Relaxed structures from a DFT study of C on O's site next to Ti on In's site in In2O3 (Ia-3)

They can include metastable forms and reference structures, such as a clean host or a free molecule. Learned potentials proposed many of the starting structures, and made any amorphous part.

A periodic cell (CIn63O95Ti, charge +2, net moment 1 μB), relaxed in HSE06:
160
Lattice="-10.1395 0 10.1395 -10.1395 0 -10.1395 0 -10.1395 -10.1395" pbc="T T T"
O -8.932 -9.031 -16.784
O -11.7 -8.934 -16.327
In -10.138 -7.602 -15.567
In -7.604 -9.812 -15.229
O -13.641 -8.944 -14.094
O -9.034 -8.569 -13.998
O -11.246 -6.647 -13.994
O -6.261 -9.038 -13.658
In -12.694 -7.611 -12.689
In -7.564 -7.61 -12.718
In -10.49 -5.046 -12.708
O -8.948 -6.186 -11.642
O -11.318 -9.012 -11.541
O -14.101 -8.583 -11.355
O -6.188 -6.635 -11.36
O -3.962 -8.577 -11.343
O -11.254 -3.55 -11.334
O -8.664 -8.828 -11.249
O -11.59 -6.354 -11.237
Ti -10.084 -7.549 -10.772
In -12.752 -9.858 -10.204
In -7.54 -5.377 -10.198
In -2.536 -9.8 -10.136
In -12.648 -4.739 -10.132
In -15.193 -7.589 -9.81
In -5.084 -7.617 -9.806
In -10.142 -2.559 -9.792
O -16.707 -8.96 -9.025
O -6.658 -8.942 -9.042
O -13.596 -6.279 -9.032
O -3.557 -6.25 -9.025
O -8.598 -4.015 -9.019
O -11.698 -1.198 -9.029
O -1.121 -8.572 -8.937
O -10.591 -8.054 -8.904
C -9.59 -7.127 -8.894
O -14.087 -3.514 -8.947
O -13.881 -9.005 -8.596
O -3.889 -9.016 -8.582
O -16.38 -6.188 -8.582
O -6.371 -6.196 -8.601
O -11.337 -3.95 -8.56
O -8.941 -1.168 -8.57
In -17.726 -7.602 -7.607
In -7.647 -7.639 -7.579
In -2.545 -7.603 -7.609
In -9.84 -5.09 -7.556
In -4.754 -5.074 -7.612
In -14.87 -5.045 -7.611
In -7.607 -2.566 -7.602
In -12.677 -2.525 -7.603
In -10.478 -0.006 -7.609
In -12.724 -7.551 -7.527
O -8.947 -9.069 -6.554
O -11.379 -6.185 -6.572
O -1.203 -6.169 -6.641
O -16.407 -3.953 -6.643
O -6.276 -3.976 -6.64
O -14.012 -1.105 -6.643
O -11.699 -8.955 -6.282
O -16.306 -8.588 -6.277
O -6.198 -8.568 -6.276
O -14.136 -6.606 -6.256
O -3.97 -6.63 -6.273
O -9.035 -3.517 -6.266
O -11.252 -1.559 -6.257
O -18.713 -6.267 -6.187
O -8.591 -6.271 -6.156
O -13.644 -3.866 -6.18
O -3.519 -3.87 -6.193
O -6.631 -1.21 -6.195
In -10.142 -7.606 -5.371
In -15.209 -2.528 -5.422
In -5.076 -2.54 -5.414
In -2.546 -5.409 -5.083
In -17.742 -4.725 -5.086
In -7.612 -4.731 -5.051
In -12.675 -0.336 -5.084
In -7.591 -9.812 -5.038
In -12.694 -5.387 -5.032
In -15.207 -7.615 -4.729
In -5.082 -7.595 -4.734
In -10.137 -2.528 -4.726
O -13.624 -8.939 -3.973
O -16.773 -6.263 -3.966
O -1.573 -3.878 -3.961
O -8.58 -1.187 -3.955
O -11.258 -6.631 -3.85
O -6.634 -6.265 -3.945
O -11.695 -3.864 -3.944
O -16.327 -3.502 -3.888
O -6.186 -3.502 -3.875
O -14.093 -1.566 -3.885
O -3.957 -1.566 -3.882
O -9.031 -8.582 -3.841
O -6.265 -9.017 -3.509
O -14.015 -6.196 -3.502
O -3.865 -6.184 -3.503
O -19.074 -3.978 -3.496
O -8.946 -3.937 -3.489
O -11.35 -1.083 -3.487
In -15.535 -5.055 -2.569
In -12.678 -2.546 -2.551
In -14.889 -0.016 -2.571
In -12.669 -7.602 -2.518
In -7.608 -7.605 -2.52
In -10.475 -5.063 -2.515
In -5.412 -5.066 -2.534
In -17.742 -2.524 -2.549
In -7.595 -2.521 -2.535
In -2.544 -2.541 -2.535
In -9.812 -0.004 -2.546
In -4.717 -0.005 -2.539
O -11.336 -9.022 -1.552
O -8.942 -6.185 -1.555
O -14.011 -3.961 -1.571
O -3.855 -3.981 -1.555
O -16.408 -1.113 -1.57
O -6.275 -1.088 -1.563
O -6.177 -6.631 -1.195
O -11.252 -3.474 -1.185
O -19.166 -1.591 -1.184
O -9.019 -1.502 -1.188
O -8.568 -8.954 -1.087
O -11.704 -6.251 -1.092
O -16.761 -3.859 -1.144
O -6.63 -3.861 -1.115
O -13.667 -1.227 -1.138
O -3.505 -1.205 -1.117
In -15.217 -2.542 -0.351
In -10.136 -7.603 -0.329
In -5.067 -2.535 -0.338
In -7.6 -5.406 -0.001
In -12.679 -4.716 0.005
In -17.74 -0.355 0.008
In -7.607 -0.323 -0.004
In -10.127 -2.512 0.338
O -8.579 -3.869 1.108
O -11.658 -1.027 1.147
O -9.01 -6.633 1.204
O -14.093 -3.489 1.192
O -16.329 -1.586 1.193
O -6.183 -1.558 1.191
O -11.335 -3.89 1.566
O -8.929 -1.118 1.57
In -9.798 -5.057 2.531
In -12.688 -2.523 2.538
In -7.589 -2.542 2.529
In -15.537 -0.008 2.527
In -5.417 0 2.534
In -10.412 -0.079 2.639
O -14.01 -1.101 3.49
O -9.025 -3.497 3.876
O -11.27 -1.59 3.898
O -6.633 -1.194 3.957
In -12.679 -0.346 5.072
In -10.136 -2.545 5.427
O -8.583 -1.204 6.195
O -11.337 -1.12 6.64
In -9.803 -0.006 7.628

A periodic cell (CIn63O95Ti, charge +1), relaxed in HSE06:
160
Lattice="-10.1395 0 10.1395 -10.1395 0 -10.1395 0 -10.1395 -10.1395" pbc="T T T"
O -8.939 -9.042 -16.777
O -11.706 -8.942 -16.326
In -10.143 -7.609 -15.561
In -7.594 -9.799 -15.216
O -13.638 -8.94 -14.099
O -9.036 -8.566 -13.995
O -11.248 -6.64 -13.999
O -6.275 -9.021 -13.643
In -12.704 -7.592 -12.697
In -7.597 -7.602 -12.674
In -10.462 -5.075 -12.67
O -11.327 -9.007 -11.605
O -8.962 -6.207 -11.524
O -14.097 -8.574 -11.361
O -6.171 -6.627 -11.356
O -3.963 -8.577 -11.331
O -11.259 -3.55 -11.334
O -8.675 -8.87 -11.232
O -11.619 -6.355 -11.244
Ti -10.206 -7.667 -10.659
In -12.74 -9.831 -10.184
In -7.532 -5.362 -10.199
In -12.672 -4.742 -10.152
In -2.541 -9.802 -10.139
In -15.201 -7.596 -9.801
In -5.089 -7.621 -9.803
In -10.151 -2.56 -9.797
O -13.671 -6.235 -9.067
O -16.735 -8.961 -9.022
O -6.672 -8.938 -9.036
O -3.569 -6.252 -9.022
O -8.608 -4.022 -9.001
O -11.701 -1.2 -9.029
O -1.129 -8.577 -8.934
O -14.094 -3.497 -8.948
C -10.686 -8.114 -8.844
O -9.594 -7.1 -8.823
O -13.926 -9.014 -8.607
O -3.894 -9.02 -8.58
O -16.409 -6.195 -8.575
O -6.393 -6.203 -8.594
O -11.346 -3.957 -8.576
O -8.947 -1.174 -8.571
In -12.555 -7.531 -7.663
In -15.521 -10.13 -7.613
In -10.418 -10.042 -7.643
In -7.612 -7.667 -7.565
In -17.74 -7.61 -7.607
In -2.552 -7.606 -7.605
In -14.863 -5.076 -7.608
In -4.743 -5.062 -7.612
In -12.686 -2.533 -7.608
In -7.596 -2.548 -7.598
In -10.483 -0.012 -7.606
In -9.848 -5.046 -7.544
O -1.206 -6.182 -6.641
O -16.407 -3.968 -6.642
O -6.264 -3.965 -6.647
O -14.007 -1.111 -6.642
O -8.883 -9.04 -6.532
O -11.317 -6.104 -6.521
O -16.313 -8.578 -6.272
O -6.146 -8.589 -6.27
O -14.06 -6.646 -6.3
O -3.967 -6.617 -6.273
O -8.569 -6.262 -6.251
O -9.014 -3.493 -6.254
O -11.254 -1.571 -6.26
O -18.721 -6.278 -6.183
O -13.65 -3.871 -6.181
O -3.501 -3.858 -6.196
O -6.621 -1.197 -6.193
O -11.689 -8.91 -6.139
In -10.141 -7.608 -5.367
In -15.207 -2.541 -5.424
In -5.058 -2.526 -5.417
In -2.533 -5.395 -5.083
In -17.745 -4.736 -5.078
In -7.604 -4.729 -5.073
In -12.676 -0.343 -5.081
In -7.58 -9.818 -5.032
In -12.685 -5.4 -5.046
In -15.187 -7.61 -4.751
In -5.073 -7.594 -4.734
In -10.14 -2.53 -4.718
O -16.781 -6.27 -3.953
O -6.648 -6.266 -3.963
O -1.552 -3.88 -3.958
O -8.572 -1.191 -3.959
O -13.65 -8.943 -3.942
O -11.7 -3.86 -3.943
O -16.324 -3.505 -3.885
O -6.184 -3.501 -3.885
O -14.092 -1.566 -3.887
O -3.945 -1.56 -3.884
O -9.023 -8.573 -3.83
O -11.248 -6.628 -3.825
O -6.261 -9.013 -3.503
O -14.016 -6.189 -3.517
O -3.877 -6.172 -3.514
O -19.071 -3.988 -3.484
O -8.943 -3.952 -3.5
O -11.342 -1.084 -3.489
In -15.532 -5.059 -2.57
In -14.88 -0.01 -2.565
In -12.673 -7.605 -2.521
In -7.611 -7.605 -2.516
In -10.48 -5.064 -2.512
In -5.422 -5.063 -2.538
In -17.743 -2.528 -2.55
In -12.674 -2.542 -2.545
In -7.597 -2.53 -2.537
In -2.539 -2.541 -2.546
In -9.791 -0.011 -2.548
In -4.727 -0.002 -2.541
O -11.338 -9.028 -1.552
O -14.011 -3.958 -1.57
O -3.866 -3.969 -1.572
O -16.409 -1.109 -1.572
O -6.281 -1.092 -1.56
O -8.946 -6.185 -1.548
O -6.182 -6.633 -1.2
O -11.253 -3.487 -1.184
O -19.166 -1.593 -1.182
O -9.027 -1.535 -1.199
O -8.575 -8.957 -1.086
O -11.716 -6.26 -1.082
O -6.634 -3.867 -1.117
O -16.752 -3.847 -1.138
O -13.662 -1.207 -1.147
O -3.506 -1.203 -1.121
In -15.203 -2.529 -0.35
In -10.146 -7.607 -0.33
In -5.07 -2.529 -0.34
In -7.604 -5.412 0.006
In -12.68 -4.716 0.011
In -17.741 -0.356 0.007
In -7.636 -0.333 0.006
In -10.138 -2.516 0.351
O -8.581 -3.882 1.113
O -11.7 -1.102 1.092
O -9.027 -6.644 1.206
O -14.09 -3.485 1.194
O -16.328 -1.582 1.192
O -6.185 -1.555 1.193
O -11.337 -3.918 1.572
O -8.929 -1.143 1.574
In -9.8 -5.069 2.532
In -12.657 -2.494 2.537
In -7.599 -2.545 2.536
In -5.412 -0.016 2.534
O -14.003 -1.095 3.498
O -11.226 -1.525 3.847
O -9.024 -3.516 3.885
O -6.628 -1.207 3.964
In -12.649 -0.318 5.064
In -10.144 -2.528 5.397
O -8.579 -1.207 6.198
O -11.329 -1.126 6.641
In -9.802 -0.006 7.623

A periodic cell (CIn63O95Ti, charge +2, net moment 1 μB), relaxed in DD-r2SCAN (23.2% exact exchange):
160
Lattice="-10.079 0 10.079 -10.079 0 -10.079 0 -10.079 -10.079" pbc="T T T"
O -8.879 -8.981 -16.684
O -11.633 -8.881 -16.226
In -10.079 -7.558 -15.474
In -7.559 -9.754 -15.138
O -13.562 -8.891 -14.013
O -8.984 -8.518 -13.913
O -11.179 -6.609 -13.909
O -6.227 -8.987 -13.576
In -12.621 -7.568 -12.615
In -7.522 -7.567 -12.641
In -10.428 -5.019 -12.632
O -8.9 -6.154 -11.57
O -11.256 -8.966 -11.482
O -14.02 -8.534 -11.288
O -3.945 -8.527 -11.276
O -6.153 -6.597 -11.291
O -11.184 -3.529 -11.268
O -8.612 -8.781 -11.177
O -11.53 -6.318 -11.167
Ti -10.034 -7.513 -10.705
In -12.676 -9.799 -10.141
In -2.524 -9.743 -10.075
In -7.499 -5.346 -10.136
In -12.576 -4.712 -10.074
In -15.104 -7.544 -9.751
In -5.057 -7.573 -9.746
In -10.084 -2.546 -9.733
O -16.611 -8.905 -8.974
O -6.623 -8.885 -8.986
O -13.517 -6.245 -8.982
O -3.538 -6.216 -8.974
O -8.552 -3.993 -8.963
O -11.63 -1.195 -8.978
O -1.114 -8.522 -8.881
O -14.007 -3.493 -8.893
O -10.561 -8.031 -8.84
C -9.554 -7.097 -8.831
O -13.8 -8.956 -8.542
O -3.866 -8.967 -8.53
O -6.34 -6.157 -8.545
O -16.286 -6.15 -8.531
O -11.274 -3.933 -8.508
O -8.887 -1.16 -8.518
In -17.623 -7.558 -7.563
In -2.532 -7.558 -7.563
In -14.782 -5.018 -7.565
In -4.728 -5.045 -7.566
In -7.562 -2.551 -7.556
In -12.603 -2.512 -7.558
In -10.416 -0.007 -7.564
In -7.598 -7.594 -7.527
In -12.638 -7.507 -7.491
In -9.785 -5.054 -7.502
O -1.2 -6.132 -6.602
O -6.242 -3.955 -6.599
O -16.312 -3.934 -6.604
O -13.929 -1.098 -6.604
O -8.89 -9.015 -6.516
O -11.311 -6.144 -6.531
O -11.629 -8.899 -6.237
O -16.207 -8.536 -6.242
O -6.156 -8.52 -6.236
O -14.05 -6.571 -6.223
O -3.951 -6.592 -6.237
O -3.498 -3.845 -6.154
O -8.983 -3.493 -6.227
O -11.184 -1.553 -6.222
O -6.591 -1.205 -6.155
O -18.603 -6.233 -6.148
O -8.539 -6.234 -6.118
O -13.564 -3.842 -6.141
In -15.121 -2.515 -5.39
In -5.045 -2.525 -5.382
In -10.083 -7.562 -5.337
In -2.532 -5.377 -5.053
In -17.637 -4.699 -5.056
In -12.602 -0.335 -5.054
In -7.546 -9.755 -5.005
In -12.62 -5.357 -5.002
In -7.566 -4.702 -5.019
In -15.116 -7.571 -4.703
In -5.052 -7.551 -4.704
In -10.08 -2.513 -4.696
O -13.543 -8.884 -3.951
O -16.675 -6.229 -3.944
O -6.596 -6.23 -3.924
O -1.564 -3.853 -3.941
O -11.627 -3.841 -3.924
O -16.228 -3.482 -3.862
O -14.014 -1.559 -3.86
O -3.935 -1.558 -3.857
O -8.53 -1.183 -3.934
O -8.981 -8.531 -3.816
O -11.19 -6.593 -3.824
O -6.147 -3.48 -3.849
O -6.231 -8.966 -3.484
O -13.932 -6.158 -3.48
O -3.842 -6.145 -3.482
O -18.958 -3.959 -3.474
O -8.892 -3.917 -3.467
O -11.288 -1.077 -3.466
In -15.444 -5.027 -2.552
In -14.802 -0.018 -2.554
In -12.596 -7.558 -2.501
In -7.564 -7.56 -2.504
In -10.414 -5.033 -2.499
In -5.381 -5.036 -2.519
In -17.638 -2.511 -2.533
In -12.605 -2.533 -2.536
In -7.552 -2.507 -2.519
In -2.529 -2.526 -2.52
In -9.755 -0.007 -2.533
In -4.69 -0.006 -2.525
O -13.929 -3.942 -1.56
O -16.314 -1.105 -1.559
O -6.241 -1.078 -1.554
O -11.272 -8.972 -1.543
O -8.888 -6.146 -1.545
O -3.832 -3.96 -1.548
O -6.138 -6.592 -1.189
O -11.185 -3.454 -1.179
O -19.055 -1.583 -1.178
O -8.97 -1.497 -1.184
O -8.519 -8.899 -1.077
O -11.636 -6.217 -1.082
O -16.665 -3.836 -1.133
O -6.592 -3.837 -1.105
O -13.585 -1.223 -1.128
O -3.485 -1.2 -1.108
In -10.078 -7.559 -0.326
In -15.127 -2.529 -0.348
In -5.038 -2.52 -0.336
In -7.556 -5.374 0
In -12.604 -4.69 0.006
In -17.636 -0.353 0.009
In -7.564 -0.32 -0.004
In -10.069 -2.497 0.336
O -8.529 -3.843 1.098
O -11.59 -1.028 1.137
O -8.961 -6.594 1.199
O -14.013 -3.469 1.188
O -16.23 -1.577 1.189
O -6.145 -1.549 1.185
O -11.27 -3.872 1.557
O -8.874 -1.106 1.559
In -9.742 -5.029 2.516
In -12.611 -2.507 2.522
In -7.546 -2.527 2.514
In -15.442 -0.007 2.511
In -5.386 -0.001 2.519
In -10.351 -0.068 2.614
O -13.924 -1.092 3.47
O -8.975 -3.477 3.85
O -11.198 -1.578 3.87
O -6.597 -1.19 3.936
In -12.602 -0.343 5.041
In -10.076 -2.53 5.392
O -8.533 -1.2 6.156
O -11.272 -1.112 6.601
In -9.746 -0.008 7.584

A periodic cell (CIn63O95Ti, charge +1), relaxed in DD-r2SCAN (23.2% exact exchange):
160
Lattice="-10.079 0 10.079 -10.079 0 -10.079 0 -10.079 -10.079" pbc="T T T"
O -8.884 -8.989 -16.678
O -11.636 -8.886 -16.227
In -10.082 -7.562 -15.47
In -7.548 -9.74 -15.126
O -13.556 -8.883 -14.018
O -8.984 -8.512 -13.912
O -11.178 -6.6 -13.916
O -6.238 -8.969 -13.562
In -7.551 -7.555 -12.6
In -12.628 -7.544 -12.622
In -10.4 -5.042 -12.597
O -11.258 -8.952 -11.54
O -8.906 -6.163 -11.467
O -14.013 -8.521 -11.293
O -3.942 -8.524 -11.265
O -6.133 -6.586 -11.288
O -11.188 -3.523 -11.27
O -8.614 -8.816 -11.166
O -11.555 -6.311 -11.178
Ti -10.14 -7.617 -10.597
In -12.66 -9.77 -10.122
In -2.526 -9.744 -10.078
In -7.491 -5.332 -10.135
In -12.595 -4.713 -10.092
In -5.059 -7.574 -9.744
In -15.108 -7.548 -9.741
In -10.089 -2.545 -9.739
O -16.633 -8.903 -8.971
O -6.632 -8.882 -8.984
O -13.587 -6.201 -9.012
O -3.546 -6.216 -8.971
O -8.555 -3.99 -8.95
O -11.631 -1.195 -8.978
O -1.119 -8.525 -8.879
O -14.012 -3.476 -8.893
C -10.614 -8.061 -8.793
O -9.512 -7.036 -8.765
O -13.837 -8.96 -8.551
O -3.868 -8.968 -8.528
O -16.312 -6.153 -8.523
O -6.354 -6.161 -8.54
O -11.28 -3.938 -8.525
O -8.891 -1.161 -8.52
In -15.427 -10.068 -7.567
In -10.354 -9.988 -7.589
In -17.634 -7.563 -7.562
In -2.536 -7.559 -7.561
In -12.484 -7.484 -7.611
In -14.774 -5.044 -7.562
In -4.718 -5.032 -7.568
In -12.608 -2.519 -7.563
In -7.552 -2.533 -7.553
In -10.419 -0.011 -7.562
In -7.572 -7.619 -7.523
In -9.788 -5.021 -7.504
O -1.2 -6.141 -6.603
O -16.309 -3.945 -6.602
O -6.229 -3.942 -6.606
O -13.922 -1.102 -6.603
O -8.831 -8.989 -6.492
O -11.253 -6.067 -6.484
O -13.98 -6.605 -6.261
O -16.213 -8.525 -6.237
O -6.11 -8.535 -6.234
O -3.946 -6.577 -6.238
O -8.517 -6.226 -6.207
O -3.481 -3.833 -6.157
O -8.964 -3.472 -6.22
O -11.184 -1.561 -6.225
O -6.582 -1.19 -6.154
O -11.622 -8.854 -6.104
O -18.607 -6.241 -6.143
O -13.566 -3.846 -6.141
In -15.116 -2.525 -5.39
In -5.028 -2.511 -5.384
In -10.078 -7.559 -5.333
In -2.518 -5.362 -5.054
In -12.601 -0.339 -5.051
In -7.534 -9.758 -5
In -12.61 -5.366 -5.013
In -17.637 -4.707 -5.048
In -7.56 -4.7 -5.042
In -15.097 -7.563 -4.722
In -5.043 -7.547 -4.707
In -10.079 -2.515 -4.692
O -13.566 -8.887 -3.921
O -16.679 -6.233 -3.932
O -6.609 -6.229 -3.941
O -1.542 -3.853 -3.938
O -11.63 -3.834 -3.921
O -16.223 -3.483 -3.859
O -6.145 -3.478 -3.86
O -14.01 -1.556 -3.861
O -3.924 -1.551 -3.859
O -8.521 -1.185 -3.939
O -8.971 -8.521 -3.805
O -11.178 -6.588 -3.8
O -6.224 -8.959 -3.48
O -13.93 -6.15 -3.492
O -3.851 -6.13 -3.494
O -18.953 -3.964 -3.464
O -8.887 -3.93 -3.478
O -11.277 -1.074 -3.468
In -15.44 -5.028 -2.551
In -12.598 -7.559 -2.505
In -7.564 -7.558 -2.5
In -10.416 -5.033 -2.496
In -5.389 -5.031 -2.523
In -17.636 -2.512 -2.533
In -12.598 -2.525 -2.529
In -7.552 -2.513 -2.522
In -2.522 -2.524 -2.53
In -14.791 -0.008 -2.548
In -9.733 -0.009 -2.534
In -4.699 -0.001 -2.526
O -13.925 -3.936 -1.56
O -3.841 -3.947 -1.563
O -16.311 -1.098 -1.561
O -6.245 -1.082 -1.551
O -11.272 -8.976 -1.543
O -8.89 -6.144 -1.539
O -6.14 -6.592 -1.194
O -11.184 -3.464 -1.178
O -19.052 -1.582 -1.177
O -8.977 -1.525 -1.193
O -8.523 -8.9 -1.076
O -11.645 -6.223 -1.072
O -16.654 -3.822 -1.126
O -6.595 -3.84 -1.107
O -13.578 -1.2 -1.135
O -3.485 -1.197 -1.111
In -10.084 -7.561 -0.327
In -15.112 -2.513 -0.346
In -5.04 -2.514 -0.337
In -7.557 -5.377 0.006
In -12.603 -4.687 0.012
In -17.635 -0.352 0.008
In -7.59 -0.328 0.005
In -10.076 -2.499 0.349
O -8.528 -3.855 1.104
O -11.627 -1.093 1.087
O -8.975 -6.603 1.2
O -14.008 -3.463 1.19
O -16.227 -1.57 1.189
O -6.146 -1.545 1.187
O -11.271 -3.896 1.563
O -8.873 -1.131 1.566
In -9.741 -5.037 2.517
In -12.582 -2.479 2.522
In -7.553 -2.529 2.521
In -5.38 -0.014 2.519
O -13.916 -1.085 3.478
O -11.155 -1.516 3.824
O -8.972 -3.493 3.859
O -6.588 -1.2 3.943
In -12.575 -0.316 5.035
In -10.081 -2.511 5.365
O -8.526 -1.2 6.159
O -11.263 -1.114 6.601
In -9.743 -0.005 7.578

A periodic cell (CIn63O95Ti, charge +2, net moment 1 μB), relaxed in r2SCAN:
160
Lattice="-10.1569 0 10.1569 -10.1569 0 -10.1569 0 -10.1569 -10.1569" pbc="T T T"
O -8.949 -9.048 -16.814
O -11.724 -8.951 -16.354
In -10.157 -7.616 -15.595
In -7.618 -9.83 -15.255
O -13.666 -8.961 -14.119
O -9.053 -8.583 -14.022
O -11.267 -6.661 -14.017
O -6.274 -9.056 -13.68
In -12.716 -7.627 -12.71
In -7.581 -7.624 -12.74
In -10.508 -5.057 -12.731
O -8.967 -6.2 -11.667
O -11.339 -9.032 -11.564
O -14.128 -8.598 -11.374
O -3.973 -8.592 -11.361
O -6.202 -6.651 -11.378
O -11.271 -3.557 -11.355
O -8.681 -8.846 -11.263
O -11.614 -6.368 -11.252
Ti -10.108 -7.567 -10.79
In -12.777 -9.874 -10.219
In -2.543 -9.818 -10.153
In -7.559 -5.392 -10.214
In -12.672 -4.748 -10.151
In -15.221 -7.603 -9.825
In -5.096 -7.631 -9.821
In -10.161 -2.567 -9.808
O -6.675 -8.956 -9.056
O -16.741 -8.975 -9.042
O -1.124 -8.586 -8.951
O -13.619 -6.292 -9.05
O -3.563 -6.263 -9.042
O -8.614 -4.023 -9.033
O -14.113 -3.52 -8.963
O -11.721 -1.204 -9.047
O -10.624 -8.083 -8.907
C -9.61 -7.141 -8.901
O -13.911 -9.024 -8.606
O -3.898 -9.035 -8.594
O -16.41 -6.199 -8.595
O -6.383 -6.207 -8.611
O -11.358 -3.962 -8.573
O -8.958 -1.171 -8.582
In -7.662 -7.652 -7.588
In -17.759 -7.617 -7.621
In -2.552 -7.617 -7.622
In -14.895 -5.057 -7.623
In -9.857 -5.1 -7.565
In -4.764 -5.084 -7.625
In -7.621 -2.573 -7.614
In -12.7 -2.532 -7.617
In -10.498 -0.008 -7.622
In -12.736 -7.567 -7.548
O -1.207 -6.18 -6.654
O -16.437 -3.962 -6.657
O -14.038 -1.108 -6.657
O -8.962 -9.085 -6.564
O -11.398 -6.195 -6.582
O -6.289 -3.985 -6.649
O -11.722 -8.969 -6.286
O -16.335 -8.602 -6.288
O -6.208 -8.582 -6.285
O -14.159 -6.622 -6.269
O -3.98 -6.644 -6.284
O -9.053 -3.522 -6.276
O -11.273 -1.566 -6.269
O -18.746 -6.28 -6.197
O -8.605 -6.283 -6.161
O -13.667 -3.873 -6.19
O -3.524 -3.877 -6.203
O -6.645 -1.214 -6.205
In -10.162 -7.621 -5.376
In -15.238 -2.534 -5.433
In -5.085 -2.545 -5.424
In -2.552 -5.419 -5.092
In -17.773 -4.734 -5.096
In -7.626 -4.739 -5.057
In -12.7 -0.338 -5.093
In -7.605 -9.83 -5.044
In -12.719 -5.4 -5.041
In -15.234 -7.63 -4.738
In -5.091 -7.609 -4.741
In -10.158 -2.534 -4.733
O -13.648 -8.955 -3.979
O -16.805 -6.276 -3.974
O -6.648 -6.277 -3.951
O -11.718 -3.872 -3.953
O -1.577 -3.884 -3.971
O -8.596 -1.191 -3.963
O -11.279 -6.645 -3.854
O -16.355 -3.507 -3.894
O -6.197 -3.506 -3.88
O -14.121 -1.572 -3.892
O -3.965 -1.572 -3.888
O -9.049 -8.596 -3.845
O -6.278 -9.034 -3.511
O -14.042 -6.208 -3.505
O -3.872 -6.194 -3.506
O -19.106 -3.987 -3.503
O -8.963 -3.945 -3.493
O -11.374 -1.086 -3.492
In -15.565 -5.066 -2.572
In -12.703 -2.553 -2.556
In -17.774 -2.531 -2.553
In -14.916 -0.019 -2.574
In -9.832 -0.006 -2.551
In -12.693 -7.616 -2.52
In -7.622 -7.619 -2.523
In -10.495 -5.072 -2.518
In -5.423 -5.075 -2.538
In -7.611 -2.526 -2.539
In -2.549 -2.546 -2.54
In -4.726 -0.006 -2.544
O -11.358 -9.04 -1.555
O -8.958 -6.195 -1.558
O -14.038 -3.972 -1.574
O -3.862 -3.99 -1.56
O -16.439 -1.115 -1.572
O -6.288 -1.089 -1.567
O -6.187 -6.644 -1.196
O -11.273 -3.479 -1.188
O -19.202 -1.597 -1.186
O -9.039 -1.507 -1.192
O -8.584 -8.969 -1.087
O -11.727 -6.264 -1.092
O -16.796 -3.868 -1.145
O -6.644 -3.868 -1.116
O -13.691 -1.232 -1.139
O -3.511 -1.208 -1.118
In -15.245 -2.549 -0.352
In -10.156 -7.617 -0.329
In -5.077 -2.54 -0.339
In -7.614 -5.416 0
In -12.702 -4.725 0.006
In -17.773 -0.357 0.009
In -7.623 -0.323 -0.005
In -10.148 -2.515 0.339
O -8.594 -3.874 1.108
O -11.682 -1.035 1.146
O -9.029 -6.646 1.207
O -14.12 -3.494 1.196
O -16.357 -1.592 1.197
O -6.195 -1.562 1.193
O -11.356 -3.9 1.57
O -8.945 -1.115 1.571
In -9.817 -5.067 2.535
In -12.71 -2.526 2.541
In -7.605 -2.545 2.533
In -15.564 -0.008 2.531
In -5.429 0 2.539
In -10.433 -0.068 2.635
O -14.035 -1.103 3.497
O -9.043 -3.501 3.88
O -11.287 -1.591 3.901
O -6.649 -1.197 3.965
In -12.7 -0.346 5.08
In -10.154 -2.549 5.434
O -8.598 -1.207 6.206
O -11.358 -1.122 6.653
In -9.821 -0.008 7.643
